[optB86b-vdW] InMgSrRb (F-43m): density of states within about 0.2 eV of the Fermi level = 0.972 states/eV per atom, mean Fermi velocity = 4.023 10⁵ m/s
[OFR2] SrAgZnSi2 (I-4m2): energy of formation = -0.35 eV per atom
[PET-MAD-S 1.6 (machine-learned potential)] Na₃Fr₂Br₂Cl₃ (Cm): transverse speed of sound in a polycrystal = 1.280 km/s, elastic Debye temperature = 132.9 K
[rVV10] ScGeSbTe₄ (R3m), (0001) biaxial strain, ε = +3%: lowest optical phonon at the zone centre (negative if imaginary) = 32.96 cm⁻¹
[r²SCAN] Pt₃Y₂Ca (P4/mmm): resistivity times mean free path, ρλ (along c) = 11.55 10⁻¹⁶ Ω m²
[HSEsol] In2GaNSb2 (P3m1), -1.5% biaxial strain in the (11-20) plane: density of states within about 0.2 eV of the Fermi level = 0.122 states/eV per atom
[BEEF-vdW] Lu2PbI2 (R-3m), -1.5% biaxial strain in the (0001) plane (remark: doubtful: the gap is so narrow that the bands may be crossed or inverted): calculated band gap = 0.07 eV
[HISS+SOC] CuNiTe (F-43m): volume = 16.3 Å³ per atom
[SevenNet-l3i5+D3(BJ) (machine-learned potential)] Sb₂SnSe₅ (P1), (001) biaxial strain, ε_∥ = -2.4%, ε_⊥ = 0: lowest optical phonon at the zone centre (negative if imaginary) = 24.38 cm⁻¹
[GGA-PBEsol] Ni₂Co₃Ru (P3m1): energy of formation = 0.09 eV per atom
[HSE] PtZrGe (F-43m), pressure: 3 GPa: calculated smallest direct gap = 2.517 eV
[PET-MAD-S 1.6 (machine-learned potential)] WScN₃ (Pmc2₁): energy of formation = -1.09 eV per atom